Simulation summary

In8Te12S3 (C2/c, no. 15)
functional: r2SCAN+rVV10
electron effective mass mn* (density of states): 1.1 m₀
effective density of states in the conduction band at 300 K: 2.9e+19 cm⁻³
spacing of the two lowest CBs: 0.00 eV
mh: 0.49 m₀
mdh*: 2.9 m₀
effective density of states in the valence band at 300 K: 1.3e+20 cm⁻³